Calculated properties

At the PBEsol (partly with r2SCAN force constants) + T-matrix and Boltzmann transport level, manganese substituting for zinc (MnZn) in wurtzite ZnO (space group P63mc, #186) (defect charge +1, spin moment 4 μ_B, concentration 1·10²⁰ cm⁻³, neglecting scattering by free electrons and holes) (remark: the same calculation in r2SCAN missed its lab check on dopants that give free carriers; the defect's scattering is probably a little low; leaves out scattering by the defect's spin or reorientation; from a small supercell, whose images affect the defect strongly; the longest shear waves are probably too slow; sensitive to a small gap between the defect's levels) shows a mean phonon scattering rate at 0.5 THz due solely to defect-induced IFC changes of 0.060 ns⁻¹ and a mean phonon scattering rate at 1 THz due solely to defect-induced IFC changes of 0.78 ns⁻¹. According to PBEsol (partly with r2SCAN force constants) + T-matrix and Boltzmann transport, arsenic substituting for oxygen (AsO) in rhombohedral ZnInGaO4 (space group R3m, #160) (1×10²⁰ cm⁻³ neutral defects on Ga1Zn3-coordinated oxygen sites of the ordered structure, 1 unpaired spin each) (remark: the same calculation in r2SCAN missed its lab check; leaves out scattering by the defect's spin or reorientation; the real, disordered material conducts heat much less well) has a mean phonon scattering rate at 0.5 THz due solely to defect-induced IFC changes of 0.22 ns⁻¹, a mean phonon scattering rate at 1 THz due solely to defect-induced IFC changes of 5.7 ns⁻¹, a mean phonon scattering rate at 1.5 THz due solely to defect-induced IFC changes of 74 ns⁻¹, a mean phonon scattering rate at 2 THz due solely to defect-induced IFC changes of 180 ns⁻¹, a mean phonon scattering rate at 3 THz due solely to defect-induced IFC changes of 95 ns⁻¹ and a mean phonon scattering rate at 4 THz due solely to defect-induced IFC changes of 73 ns⁻¹.